Calculated properties

compound; symmetry; case; functional; remark; theoretical band gap [eV]; measured
rutile-type F2Zn; -; -; r²SCAN; -; 4.20; band gap = 7.0 eV
As3Ga4InSb2 (010); Cm; 6.3 Å thick; PBEsol; doubtful: the gap is so narrow that the bands may be crossed or inverted; 0.11; -
CrFe4S8Ti3; P-3m1; -; RPBE; doubtful; 0.00; -
Cs3CuO; P63/mmc; -; LDA; -; 1.49; -